{"compound": "Si(110) surface with each outermost Si atom capped by one H atom", "system": "C atom (in C2H5; bonded to 3 H and C) of reacted C2H4 (turned into C2H5 (with H from the slab, on Si)), adsorbed at an areal density of 0.80/nm²", "method": "HSE06 ΔSCF on r²SCAN+rVV10 geometries", "remark": "not checked against measurements; other products may be lower", "core-level C 1s binding-energy shift (relative to C bonded to 2 H and C in gaseous C2H4) [eV]": -1.42}
{"compound": "SiO2(101) (α-cristobalite, single SiOH: 4.9 nm⁻²)", "system": "C atom (in C9H24N3Zr; bonded to 3 H and N; 3.3 Å above the adsorbate-free surface's top heavy atom) of the adsorbed product of the step O-H* + Zr(NEtMe)4 → O-Zr(NEtMe)3* + HNEtMe, adsorbed at an areal density of 0.61/nm²", "method": "PBEsol ΔSCF on r²SCAN+rVV10 geometries", "remark": "not checked against measurements; the product may have lower forms", "core-level C 1s binding-energy shift (relative to C bonded to 3 H and N in gaseous Zr(NEtMe)4) [eV]": 0.34}
{"compound": "hydroxylated monoclinic HfO2(-111), with 2.3 terminal OH and 2.3 bridging OH per nm²", "system": "C atom (bonded to 3 H and C; one of 2 alike) of intact adsorbed iPrOH, coverage 0.76 per nm²", "method": "HSE06 ΔSCF on r²SCAN+rVV10 geometries", "remark": "not checked against measurements", "core-level C 1s binding-energy shift (relative to C bonded to 3 H and C in gaseous iPrOH) [eV]": -0.52}
{"compound": "TiSi2(001) (Strukturbericht C54, clean surface)", "system": "C atom (in C2H6N; bonded to 3 H and N; one of 6 alike) of reacted Sn(NMe2)4 (split into C2H6NSn (on Si and Ti), 2 × C2H6N (on Ti) and C2H6N (on Si)), adsorbed at an areal density of 0.64/nm²", "method": "r²SCAN ΔSCF on r²SCAN+rVV10 geometries", "remark": "not checked against measurements; the thin slab distorts; the surface is metastable, as it has a lower form; other products may be lower", "core-level C 1s binding-energy shift (relative to C bonded to 3 H and N in gaseous Sn(NMe2)4, after adding the adsorbate-free surface's work function) [eV]": -1.71, "initial-state part of the C 1s shift (relative to C bonded to 3 H and N in gaseous Sn(NMe2)4, after adding the adsorbate-free surface's work function) [eV]": 0.41, "final-state (screening) part of the C 1s shift (relative to C bonded to 3 H and N in gaseous Sn(NMe2)4, after adding the adsorbate-free surface's work function) [eV]": -2.12}
{"compound": "Mo(110)-(2×1) with 0.5 ML of O in threefold hollow sites", "system": "C atom (in C2F3O2; bonded to 3 F and C) of reacted CF3COOH (split into C2F3O2 (on Mo) and H (on Mo)), adsorbed at an areal density of 0.89/nm²", "method": "RPBE ΔSCF on r²SCAN+rVV10 geometries", "remark": "not checked against measurements; other products may be lower", "core-level C 1s binding-energy shift (relative to C bonded to 3 F and C in gaseous CF3COOH, after adding the adsorbate-free surface's work function) [eV]": -2.16}
{"compound": "β-Si3N4(0001) with 6.0 F and 6.0 NH per nm²", "system": "C atom (in C4H10AlO; bonded to H, O and 2 C) of reacted AlMe2(OiPr) (split into C4H10AlFO (with F from the slab, on F) and CH3 (on Si)), adsorbed at an areal density of 0.67/nm²", "method": "PBEsol ΔSCF on r²SCAN+rVV10 geometries", "remark": "not checked against measurements; other products may be lower", "core-level C 1s binding-energy shift (relative to C bonded to H, O and 2 C in gaseous AlMe2(OiPr)) [eV]": -0.64}
{"compound": "bare (110) face of RuAl", "system": "C atom (bonded to 2 H, C and Al) of intact adsorbed AlEt3, adsorbed at an areal density of 1.00/nm²", "method": "RPBE ΔSCF on r²SCAN+rVV10 geometries", "remark": "not checked against measurements", "core-level C 1s binding-energy shift (relative to C bonded to 2 H, C and Al in gaseous AlEt3, after adding the adsorbate-free surface's work function) [eV]": -1.28}
{"compound": "4H-carborundum", "space_group": "P63mc", "system": "point defect O_i, 4H polytype, charge -2, atom: C with 4 Si at 1.82 to 1.95 Å and 1 O at 2.31 Å, 2.3 Å from the defect", "method": "r²SCAN ΔSCF", "remark": "such values missed their lab check", "core-level C 1s binding-energy shift (relative to the same site in the perfect crystal) [eV]": -1.41, "core-level C 1s binding-energy shift (relative to the mean over C's sites in the perfect crystal) [eV]": -1.39, "initial-state part of the C 1s shift (relative to the same site in the perfect crystal) [eV]": -1.38, "final-state (screening) part of the C 1s shift (relative to the same site in the perfect crystal) [eV]": -0.03}
{"compound": "adsorbate-free W(110)", "system": "C atom (bonded to H and 2 C, and to W of the surface) of intact adsorbed Ru(EtCp)2, adsorbed at an areal density of 0.88/nm²", "method": "r²SCAN ΔSCF on r²SCAN+rVV10 geometries", "remark": "not checked against measurements; partly dissociated, with a bond stretched by over 18%", "core-level C 1s binding-energy shift (relative to C bonded to H, 2 C and Ru in gaseous Ru(EtCp)2, 1.43, 1.43 and 2.18 Å from its heavy neighbours, after adding the adsorbate-free surface's work function) [eV]": -1.02, "initial-state part of the C 1s shift (relative to C bonded to H, 2 C and Ru in gaseous Ru(EtCp)2, 1.43, 1.43 and 2.18 Å from its heavy neighbours, after adding the adsorbate-free surface's work function) [eV]": 1.26, "final-state (screening) part of the C 1s shift (relative to C bonded to H, 2 C and Ru in gaseous Ru(EtCp)2, 1.43, 1.43 and 2.18 Å from its heavy neighbours, after adding the adsorbate-free surface's work function) [eV]": -2.28}
{"compound": "α-aluminum(III) oxide", "system": "C_Al–Ga_Al pair, charge +1, atom: C with 3 O at 1.30 Å, part of the defect", "method": "PBEsol ΔSCF on r²SCAN geometries", "remark": "such values missed their lab check; less sure, as charge may have moved towards the hole", "core-level C 1s binding-energy shift (relative to C on Al's site at charge +1) [eV]": -0.03}
{"compound": "Ir(111) slab with a p(2×2) array of O adatoms in threefold fcc positions (¼ monolayer)", "system": "C atom (in C9H15Pt; bonded to 3 H and Pt; 5.4 Å above the adsorbate-free surface's top heavy atom) of the adsorbed product of the step Pt(MeCp)Me3 → C9H15Pt* + H* (Pt(MeCp)Me3 dissociates at a C-H bond of the ring's methyl), adsorbed at an areal density of 0.98/nm²", "method": "r²SCAN ΔSCF on r²SCAN+rVV10 geometries", "remark": "not checked against measurements; the product may have lower forms; a charge-transfer final state, so the main line may lie higher", "core-level C 1s binding-energy shift (relative to C bonded to 3 H and Pt in gaseous Pt(MeCp)Me3, after adding the adsorbate-free surface's work function) [eV]": 0.52, "final-state (screening) part of the C 1s shift (relative to C bonded to 3 H and Pt in gaseous Pt(MeCp)Me3, after adding the adsorbate-free surface's work function) [eV]": -1.81}
{"compound": "(-111)-oriented monoclinic ZrO2 after surface hydroxylation (4.5 × 10¹⁴ OH/cm² in bridging sites)", "system": "C atom (bonded to 3 H and Si; one of 6 alike) of intact adsorbed SiMe3(NHSiMe3), adsorbed at an areal density of 0.75/nm²", "method": "PBEsol ΔSCF on r²SCAN+rVV10 geometries", "remark": "not checked against measurements; a bond of the surface opens", "core-level C 1s binding-energy shift (relative to C bonded to 3 H and Si in gaseous SiMe3(NHSiMe3)) [eV]": -0.43}
{"compound": "bare GaN(10-10)", "system": "C atom (in C5H7O2; bonded to H and 2 C) of reacted acetylacetone (enol) (split into C5H7O2 (on Ga) and H (on N)), coverage 1.01 per nm²", "method": "PBEsol ΔSCF on r²SCAN+rVV10 geometries", "remark": "not checked against measurements; other products may be lower", "core-level C 1s binding-energy shift (relative to C bonded to H and 2 C in gaseous Hacac) [eV]": -0.95}
{"compound": "bare (100) face of MgO", "system": "C atom (bonded to 3 H and C; one of 4 alike) of intact adsorbed SiH3(NiPr2), adsorbed at an areal density of 0.71/nm²", "method": "PBEsol ΔSCF on r²SCAN+rVV10 geometries", "remark": "not checked against measurements", "core-level C 1s binding-energy shift (relative to C bonded to 3 H and C in gaseous SiH3(NiPr2)) [eV]": -1.16}
{"compound": "adsorbate-free Ru(0001)", "system": "C atom (bonded to 2 H, C and Al) of intact adsorbed AlEt3, adsorbed at an areal density of 0.99/nm²", "method": "r²SCAN ΔSCF on r²SCAN+rVV10 geometries", "remark": "not checked against measurements; partly dissociated, with a bond stretched by over 18%", "core-level C 1s binding-energy shift (relative to C bonded to 2 H, C and Al in gaseous AlEt3, after adding the adsorbate-free surface's work function) [eV]": -0.88, "initial-state part of the C 1s shift (relative to C bonded to 2 H, C and Al in gaseous AlEt3, after adding the adsorbate-free surface's work function) [eV]": 1.07, "final-state (screening) part of the C 1s shift (relative to C bonded to 2 H, C and Al in gaseous AlEt3, after adding the adsorbate-free surface's work function) [eV]": -1.95}
{"compound": "SiO2 on the {0001} faces of 4H-SiC (structural model 3)", "system": "added C atom (bonded to 1 O at 1.36 Å, 1 C at 1.45 Å and 1 Si at 1.95 Å; 0.4 Å into the amorphous SiO2 from the interface at the C face (000-1) of 4H-SiC) at interstitial C (charge -1; spin moment 1 μB; 0.4 Å into the amorphous SiO2 from the interface at the C face (000-1) of 4H-SiC) in a stack", "method": "HSE06 ΔSCF", "remark": "atoms' shifts narrowly missed their lab check; one small model of the interface; the mean of any spin-split line; a lower structure may be missing; includes this model's interface dipole", "core-level C 1s binding-energy shift (relative to the mean line inside the 4H-SiC without the defect) [eV]": 1.55}
{"compound": "(111) facet of In2O3 in the bixbyite structure, hydroxylated to 3.4 bridging OH per nm²", "system": "C atom (in C6H18HfN3; bonded to 3 H and N; one of 6 alike) of the adsorbed product of the step O-H* + Hf(NMe2)4 → O-Hf(NMe2)3* + HNMe2, adsorbed at an areal density of 0.56/nm²", "method": "r²SCAN ΔSCF on r²SCAN+rVV10 geometries", "remark": "not checked against measurements; the product may have lower forms", "core-level C 1s binding-energy shift (relative to C bonded to 3 H and N in gaseous Hf(NMe2)4) [eV]": -1.42, "initial-state part of the C 1s shift (relative to C bonded to 3 H and N in gaseous Hf(NMe2)4) [eV]": -0.52, "final-state (screening) part of the C 1s shift (relative to C bonded to 3 H and N in gaseous Hf(NMe2)4) [eV]": -0.90}
{"compound": "distorted cubic TaN(100) without adsorbates", "system": "C atom (in C3H5O2; bonded to 2 O and C) of reacted EtCOOH (split into C3H5O2 (on Ta) and H (on Ta)), adsorbed at an areal density of 0.65/nm²", "method": "r²SCAN ΔSCF on r²SCAN+rVV10 geometries", "remark": "not checked against measurements; the thin slab distorts; the surface is metastable, as it has a lower form; the slab is probably too thin, so it may be 0.4 eV off; other products may be lower", "core-level C 1s binding-energy shift (relative to C bonded to 2 O and C in gaseous EtCOOH, after adding the adsorbate-free surface's work function) [eV]": -4.06, "initial-state part of the C 1s shift (relative to C bonded to 2 O and C in gaseous EtCOOH, after adding the adsorbate-free surface's work function) [eV]": 0.32, "final-state (screening) part of the C 1s shift (relative to C bonded to 2 O and C in gaseous EtCOOH, after adding the adsorbate-free surface's work function) [eV]": -4.38}
{"compound": "bare TiN(100)", "system": "C atom (bonded to 2 H and 2 C) of intact adsorbed EtCOOH, coverage 0.86 per nm²", "method": "r²SCAN ΔSCF on r²SCAN+rVV10 geometries", "remark": "not checked against measurements; at best metastable, as a reacted form is lower; the hole is probably overscreened in this small cell; a charge-transfer final state, so the main line may lie higher", "core-level C 1s binding-energy shift (relative to C bonded to 2 H and 2 C in gaseous EtCOOH, after adding the adsorbate-free surface's work function) [eV]": -1.66, "final-state (screening) part of the C 1s shift (relative to C bonded to 2 H and 2 C in gaseous EtCOOH, after adding the adsorbate-free surface's work function) [eV]": -1.89}
{"compound": "bare (110) face of InP", "system": "C atom (bonded to 3 H and C) of intact adsorbed acetic acid, adsorbed at an areal density of 0.68/nm²", "method": "HSE06 ΔSCF on r²SCAN+rVV10 geometries", "remark": "not checked against measurements", "core-level C 1s binding-energy shift (relative to C bonded to 3 H and C in gaseous AcOH) [eV]": -0.80}